{"compound": "SrAu10Zn2", "space_group": "P-1", "method": "LDA", "D(E) averaged from about 0.4 eV below to about 0.4 eV above EF [states/eV per atom]": 0.282}
{"compound": "MoVS4", "space_group": "C2/m", "method": "r²SCAN+D3(BJ)", "D(E) averaged from about 0.4 eV below to about 0.4 eV above EF [states/eV per atom]": 0.490}
{"compound": "L12 TiIr3", "space_group": "Pm-3m", "system": "Sc substituting for Ti, 1 in 8", "method": "r2SCAN", "D(E) averaged from about 0.4 eV below to about 0.4 eV above EF [states/eV per atom]": 0.739}
{"compound": "YPt2Ge2", "space_group": "P4/nmm", "system": "neutral C interstitial, 30-atom cell", "method": "optB88-vdW", "D(E) averaged from about 0.4 eV below to about 0.4 eV above EF [states/eV per atom]": 0.443}
{"compound": "ordered Sc3In0.5Ga0.5", "space_group": "P4/mmm", "system": "Sn atom occupying a Ga lattice site (Sn_Ga), 1 out of 4", "method": "r²SCAN+SOC", "D(E) averaged from about 0.4 eV below to about 0.4 eV above EF [states/eV per atom]": 1.392}
{"compound": "MoCo4Pt", "space_group": "F-43m", "method": "r²SCAN-L", "remark": "doubtful", "D(E) averaged from about 0.4 eV below to about 0.4 eV above EF [states/eV per atom]": 1.313, "spin polarisation in the vicinity of the Fermi level [%]": -49.53, "maximum atom-resolved spin moment [μ_B]": 1.398}
{"compound": "Ca2Mg5Y", "space_group": "I4/mmm", "system": "neutral Ca monovacancy (V_Ca), calculated in a cell of 32 atoms", "method": "r2SCAN", "D(E) averaged from about 0.4 eV below to about 0.4 eV above EF [states/eV per atom]": 0.682}
{"compound": "V3B2", "space_group": "P4/mbm", "system": "F atom occupying a B lattice site (F_B), 1 out of 12", "method": "OFR2", "D(E) averaged from about 0.4 eV below to about 0.4 eV above EF [states/eV per atom]": 0.410}
{"compound": "Mg2Rh", "space_group": "I4/mcm", "method": "HSE06", "D(E) averaged from about 0.4 eV below to about 0.4 eV above EF [states/eV per atom]": 0.267}
{"compound": "Y3Co7Si2", "space_group": "C2/m", "method": "r²SCAN+rVV10", "D(E) averaged from about 0.4 eV below to about 0.4 eV above EF [states/eV per atom]": 0.697, "spin polarisation in the vicinity of the Fermi level [%]": -30.39, "maximum atom-resolved spin moment [μ_B]": 1.769}
{"compound": "ordered HfSe1.75Te0.25", "space_group": "P3m1", "method": "N12", "D(E) averaged from about 0.4 eV below to about 0.4 eV above EF [states/eV per atom]": 0.201}
{"compound": "NiCu3Ag3Zn", "space_group": "Amm2", "method": "HSE06", "D(E) averaged from about 0.4 eV below to about 0.4 eV above EF [states/eV per atom]": 0.225}